Calculated properties

r2SCAN meta-GGA run on Fe6SiB2 [Immm] finished: g(E_F) = 0.62 per eV per atom
r2SCAN+rVV10 run on Rb2RuCl4F2 [C2/m] finished: E_above_hull = 8 meV per atom, energy of cohesion = 3.63 eV atom⁻¹, calculated density = 3.43 g cm⁻³
r2SCAN meta-GGA run on Y2PtIn [P4/mmm] finished: bulk resistivity times mean free path along the axis where the product is largest = 15.2 ×10⁻¹⁶ Ω m²
r2SCAN meta-GGA run on CaIn2Ga [I4/mmm] finished: principal EFG component V_zz at the Ca site = 0.19 ×10²¹ V/m², EFG asymmetry parameter η at the Ca site = 0.00, magnitude of the Ca quadrupole coupling constant = 0.190 MHz, highest-frequency Ca NQR line = 0.041 MHz, principal EFG component V_zz at the Ga site = -3.35 ×10²¹ V/m², EFG asymmetry parameter η at the Ga site = 0.00